Calculated properties

r2SCAN0 run on orthorhombic HfO3Rb2 (space group Cmcm, No. 63) finished: high-frequency dielectric constant ε∞ = 2.80, lowest optical phonon frequency at Γ = 15 1/cm, top of the phonon spectrum at Γ with the LO–TO correction applied = 769 1/cm
HSE06 run on triclinic O14S2Sm2Te2Zn (space group P-1, No. 2) (remark: 4f levels left out) finished: computed minimum direct energy gap = 6.00 eV, bandgap calculated with spin–orbit coupling (SOC) = 5.80 eV
r2SCAN+rVV10 run on monoclinic Ge4S6Si (space group Cc, No. 9) finished: atomic volume = 23.7 Å^3/atom
r2SCAN+rVV10 run on orthorhombic BLa (space group Cmcm, No. 63) finished: shear modulus = 20 GPa, tensile modulus = 52 GPa
r2SCAN run on perovskite AlNTi3 finished: mean imaginary relative permittivity ε″ due to interband transitions in the 800–2500 nm range = 27.3, mean absorption cross section per unit volume of a small sphere in water at wavelengths from 700 to 1350 nm = 6.2 μm² per μm³, mean absorption cross section per unit volume of a small sphere in water at wavelengths from 400 to 700 nm = 11.6 μm² per μm³
r2SCAN run on hexagonal CInNY3 (space group P63mc, No. 186) finished: net magnetic moment μ = 0.00 Bohr magnetons per atom
r2SCAN+rVV10 run on monoclinic As2Sr(0 0 1) surface (space group P21/c, No. 14) finished: surface energy γ = 0.73 J/m²
HSE06 run on monoclinic AlS (space group P2/m, No. 10) finished: computed electronic band gap = 2.58 eV
r2SCAN, for the best-conducting or the mean polarisation run on cubic CO3Ti4 (space group Pm-3m, No. 221) (remark: above a zero of ε1 at 3.41 eV that is too damped to count) finished: energy of the lowest-lying plasmon mode for the most conducting or the mean polarization = 13.21 eV
HSE06 run on monoclinic F3KOTe (space group P21, No. 4) finished: computed minimum direct energy gap = 6.02 eV
r2SCAN run on BaSO3 (space group R3m), (12-32) surface finished: surface energy γ = 0.36 J/m²
r2SCAN+rVV10 run on hexagonal Al4AsP3 (space group P63mc, No. 186) finished: bulk elastic modulus = 88 GPa